Crystal, Space group, System, Theory, Result
CaTi2O10P2, Fdd2, -, r²SCAN, C44 65.9 GPa; C55 95.1 GPa; C66 76.9 GPa
ordered Hf0.5Ti0.5O2, P-1, -, r²SCAN, max. polar LO freq. 831 cm-1
barium yttrium zinc oxide (BaY2ZnO5), Pnma, -, r²SCAN, vibrational free energy at 50 K 52 meV atom⁻¹; vibrational free energy at 100 K 50 meV atom⁻¹; vibrational free energy at 200 K 39 meV atom⁻¹; vibrational free energy at 298 K 19 meV atom⁻¹; vibrational free energy at 600 K -82 meV atom⁻¹; vibrational free energy at 1000 K -273 meV atom⁻¹
CaLaCoNbO6, Pc, at 600 K, r2SCAN+U, 3rd-order/2nd-order force ratio in percent for thermal displacements with classical statistics 21; four-phonon share of heat-carrying phonon scattering in per cent 12; percentage contribution of tunneling to thermal conductivity 41